Calculated properties

Compound & Case & Theory & Remark & Lattice parameter along the a axis [Å] & b [Å] & Cell length c [Å] & V per formula unit [Å³] & Average M–X–M angle between connected octahedra [deg] & Maximum lattice angle deviation from 90° [deg] \\
\hline
(K, Ta) co-doped Ruddlesden-Popper Sr$_2$TiO$_4$ (1 K on Sr sites and 1 Ta on Ti sites per 4 formula units) & lowest arrangement found, stress-free, space group Pmm2, the ideal Ruddlesden-Popper cell's axes a ≤ b & DFT (LDA) & not checked against measurements & 3.865 & 3.865 & 12.457 & 93.05 & 177.1 & 0.1 \\